{"formula": "Ca3In2P4", "sg": "No. 58", "case": "absolute temperature 300 K", "xc": "DFT-r2SCAN", "wavenumber below which vibrational modes carry 50% of the heat current [cm^-1]": 44, "wavenumber below which vibrational modes carry 90% of the heat current [cm^-1]": 178}
{"formula": "Hg2Cd2ZnTe5", "sg": "No. 119", "case": "absolute temperature 300 K", "xc": "r2SCAN+rVV10", "wavenumber below which vibrational modes carry 50% of the heat current [cm^-1]": 43, "wavenumber below which vibrational modes carry 90% of the heat current [cm^-1]": 80}
{"formula": "K2NiVS4", "sg": "No. 70", "case": "absolute temperature 300 K", "xc": "r2SCAN+rVV10", "wavenumber below which vibrational modes carry 50% of the heat current [cm^-1]": 49, "wavenumber below which vibrational modes carry 90% of the heat current [cm^-1]": 135}
{"formula": "Ag2CuTaTe4", "sg": "No. 111", "case": "absolute temperature 300 K", "xc": "r2SCAN+rVV10", "wavenumber below which vibrational modes carry 50% of the heat current [cm^-1]": 18, "wavenumber below which vibrational modes carry 90% of the heat current [cm^-1]": 41}
{"formula": "SrLaZnRuO6", "sg": "No. 7", "case": "absolute temperature 300 K", "xc": "DFT-r2SCAN", "wavenumber below which vibrational modes carry 50% of the heat current [cm^-1]": 50, "wavenumber below which vibrational modes carry 90% of the heat current [cm^-1]": 175}
{"formula": "NiPS3", "sg": "No. 148", "case": "absolute temperature 600 K", "xc": "r2SCAN+rVV10", "wavenumber below which vibrational modes carry 50% of the heat current [cm^-1]": 64, "wavenumber below which vibrational modes carry 90% of the heat current [cm^-1]": 123}
{"formula": "BiNiB3O7", "sg": "No. 39", "case": "absolute temperature 600 K", "xc": "r2SCAN+U", "wavenumber below which vibrational modes carry 50% of the heat current [cm^-1]": 70, "wavenumber below which vibrational modes carry 90% of the heat current [cm^-1]": 613}
{"formula": "1T-PtS2", "case": "absolute temperature 300 K", "xc": "r2SCAN+rVV10", "wavenumber below which vibrational modes carry 50% of the heat current [cm^-1]": 90, "wavenumber below which vibrational modes carry 90% of the heat current [cm^-1]": 139}
{"formula": "Li3BP2O8", "sg": "No. 2", "case": "absolute temperature 300 K", "xc": "DFT-r2SCAN", "wavenumber below which vibrational modes carry 50% of the heat current [cm^-1]": 69, "wavenumber below which vibrational modes carry 90% of the heat current [cm^-1]": 258}
{"formula": "Li4TiO4", "sg": "Cmcm", "case": "at 600 K", "xc": "DFT-r2SCAN", "wavenumber below which vibrational modes carry 50% of the heat current [cm^-1]": 98, "wavenumber below which vibrational modes carry 90% of the heat current [cm^-1]": 286}
{"formula": "CaGe(BO3)2", "sg": "No. 148", "case": "absolute temperature 600 K", "xc": "DFT-r2SCAN", "wavenumber below which vibrational modes carry 50% of the heat current [cm^-1]": 99, "wavenumber below which vibrational modes carry 90% of the heat current [cm^-1]": 250}
{"formula": "BaCu(CO3)F2", "sg": "Pbcm", "case": "at 300 K", "xc": "DFT-r2SCAN", "wavenumber below which vibrational modes carry 50% of the heat current [cm^-1]": 47, "wavenumber below which vibrational modes carry 90% of the heat current [cm^-1]": 213}
{"formula": "alpha-In(IO3)3", "case": "absolute temperature 600 K", "xc": "DFT-r2SCAN", "wavenumber below which vibrational modes carry 50% of the heat current [cm^-1]": 28, "wavenumber below which vibrational modes carry 90% of the heat current [cm^-1]": 201}
{"formula": "rutile SnO2", "sg": "No. 136", "case": "absolute temperature 600 K", "xc": "DFT-r2SCAN", "wavenumber below which vibrational modes carry 50% of the heat current [cm^-1]": 106, "wavenumber below which vibrational modes carry 90% of the heat current [cm^-1]": 250}
{"formula": "Cu2O", "sg": "No. 141", "case": "absolute temperature 300 K", "xc": "DFT-r2SCAN", "wavenumber below which vibrational modes carry 50% of the heat current [cm^-1]": 96, "wavenumber below which vibrational modes carry 90% of the heat current [cm^-1]": 284}
{"formula": "Al2SbAs", "sg": "I-42d", "case": "at 600 K", "xc": "r2SCAN+rVV10", "wavenumber below which vibrational modes carry 50% of the heat current [cm^-1]": 52, "wavenumber below which vibrational modes carry 90% of the heat current [cm^-1]": 106}
{"formula": "Co2(SeO3)F2", "sg": "No. 62", "case": "absolute temperature 300 K", "xc": "r2SCAN+U", "wavenumber below which vibrational modes carry 50% of the heat current [cm^-1]": 58, "wavenumber below which vibrational modes carry 90% of the heat current [cm^-1]": 169}
{"formula": "Ca3AlP3", "sg": "Cmce", "case": "at 600 K", "xc": "DFT-r2SCAN", "wavenumber below which vibrational modes carry 50% of the heat current [cm^-1]": 52, "wavenumber below which vibrational modes carry 90% of the heat current [cm^-1]": 152}
{"formula": "SrAg2O4", "sg": "No. 88", "case": "absolute temperature 300 K", "xc": "DFT-r2SCAN", "wavenumber below which vibrational modes carry 50% of the heat current [cm^-1]": 61, "wavenumber below which vibrational modes carry 90% of the heat current [cm^-1]": 117}
{"formula": "TlSbTe2", "sg": "No. 166", "case": "absolute temperature 300 K", "xc": "r2SCAN+rVV10", "wavenumber below which vibrational modes carry 50% of the heat current [cm^-1]": 29, "wavenumber below which vibrational modes carry 90% of the heat current [cm^-1]": 100}
{"formula": "vuagnatite (CaAlSiO4(OH))", "case": "absolute temperature 600 K", "xc": "DFT-r2SCAN", "wavenumber below which vibrational modes carry 50% of the heat current [cm^-1]": 102, "wavenumber below which vibrational modes carry 90% of the heat current [cm^-1]": 268}
{"formula": "Hf2Se3S", "sg": "Pmn21", "case": "at 300 K", "xc": "r2SCAN+rVV10", "wavenumber below which vibrational modes carry 50% of the heat current [cm^-1]": 36, "wavenumber below which vibrational modes carry 90% of the heat current [cm^-1]": 95}
{"formula": "VO2F", "sg": "Pnma", "case": "at 300 K", "xc": "r2SCAN+rVV10", "wavenumber below which vibrational modes carry 50% of the heat current [cm^-1]": 92, "wavenumber below which vibrational modes carry 90% of the heat current [cm^-1]": 479}
{"formula": "double perovskite LiLa2NbO6", "case": "absolute temperature 300 K", "xc": "DFT-r2SCAN", "wavenumber below which vibrational modes carry 50% of the heat current [cm^-1]": 50, "wavenumber below which vibrational modes carry 90% of the heat current [cm^-1]": 257}